First-principles data

PBEsol run on Hf0.5Zr0.5O2 in the tetragonal P42/nmc structure with Co replacing 3.12% of the cations, charge-balanced by vacancies on 1.56% of the O sites, 0 GPa, Zr16Hf15CoO63 quasirandom supercell, single configuration (remark: the same calculation in r2SCAN+rVV10 missed its lab check; the cell is held, and may deform if free) finished: tr(ε^S)/3 (static, relative) = 68.0, smallest principal component of the clamped static dielectric tensor = 20.2, median principal value of the static relative permittivity tensor, constant strain = 84.2, highest principal static relative permittivity at constant strain = 99.6
PBEsol run on rutile TiO2 with 2 Ti replaced by Al and 1 oxygen vacancy in a supercell of 16 formula units, lowest arrangement found, (110) film strained 50% of the way to the lattice of IrO2, space group Cm, the ideal rutile cell's axes a ≤ b, single domain at 0 K and fixed strain (remark: the same calculation in r2SCAN+rVV10 missed its lab check; the rutile cell can't hold a distortion that may lower it; for one orientation of the dopants; the cell is polar, so this may be a frozen ferroelectric's response; undoped rutile TiO2 comes out much too soft) finished: directionally averaged static relative permittivity εr = 77.1, static dielectric constant perpendicular to the film = 66.5, static dielectric constant along a = 73.0, static relative permittivity along the b axis = 73.0, static permittivity parallel to the c axis = 85.2
LDA run on polar Pca2₁ HfO2 containing Gd on 6.25% of cation sites together with compensating O-site vacancies on 1.56% of O sites, (001) thin film under -2% biaxial strain, one quasirandom Hf30Gd2O63 supercell (remark: not checked against measurements) finished: tr(ε^S)/3 (static, relative) = 20.4, εzz^S (static, z along the film normal) = 21.8, one third of the trace of the optical dielectric tensor = 5.13, static dielectric tensor component ε11 at fixed strain, with 1 along the long axis a = 17.9, low-frequency dielectric constant along [010], clamped cell = 21.4, polar-axis (c) static dielectric constant, strain-clamped = 21.8
r²SCAN+rVV10 run on polar Pca2₁ Hf0.5Zr0.5O2 containing Mg on 3.12% of cation sites together with compensating O-site vacancies on 1.56% of O sites, (001) thin film under +2% biaxial strain, one quasirandom Zr16Hf15MgO63 supercell (remark: not checked against measurements) finished: tr(ε^S)/3 (static, relative) = 25.1, εzz^S (static, z along the film normal) = 26.3, one third of the trace of the optical dielectric tensor = 4.81, static dielectric tensor component ε11 at fixed strain, with 1 along the long axis a = 20.9, low-frequency dielectric constant along [010], clamped cell = 28.0, polar-axis (c) static dielectric constant, strain-clamped = 26.3
PBEsol run on gallium and fluorine co-doped monoclinic Hf0.5Zr0.5O2 (P21/c) with cation-site and anion-site dopant fractions of 6.25% and 3.12% respectively, 0 GPa, Hf15Zr15Ga2O62F2 quasirandom supercell, single configuration finished: tr(ε^S)/3 (static, relative) = 19.0, smallest principal component of the clamped static dielectric tensor = 15.8, median principal value of the static relative permittivity tensor, constant strain = 20.1, highest principal static relative permittivity at constant strain = 21.1
PBEsol run on 4-formula-unit perovskite SrTiO3 cell containing 2 In in place of Ti and 1 vacant O site, clamped single-domain crystal at 0 K, lowest-energy atomic arrangement found, optimized at zero stress, space group Cm, referred to pseudocubic axes a ≤ b ≤ c (remark: the same calculation in r2SCAN+rVV10 missed its lab check; a very soft mode makes the permittivity uncertain along one axis; omits the quantum motion that keeps real SrTiO3 non-polar) finished: directionally averaged static relative permittivity εr = 28.1, static dielectric constant along a = 40.0, static relative permittivity along the b axis = 28.3, static permittivity parallel to the c axis = 16.1
PBEsol run on anatase polymorph of TiO2, (100) film biaxially strained by 0%, I41/amd structure, indexed on the parent anatase cell, single domain, clamped at constant strain, 0 K (remark: the same calculation in r2SCAN+rVV10 missed its lab check) finished: directionally averaged static relative permittivity εr = 51.9, static dielectric constant perpendicular to the film = 63.1, static dielectric constant along a = 63.1, static relative permittivity along the b axis = 63.1, static permittivity parallel to the c axis = 29.6
LDA run on rutile TiO2 with 2 Ti replaced by In and 1 by W in a supercell of 8 formula units, single-domain Imm2 phase, lowest-energy configuration sampled, clamped at its stress-free lattice, 0 K, parent rutile axes ordered a ≤ b (remark: the same calculation in r2SCAN+rVV10 missed its lab check; the cell is polar, so this may be a frozen ferroelectric's response; undoped rutile TiO2 comes out much too soft) finished: directionally averaged static relative permittivity εr = 89.3, static dielectric constant along a = 100, static relative permittivity along the b axis = 100, static permittivity parallel to the c axis = 66.9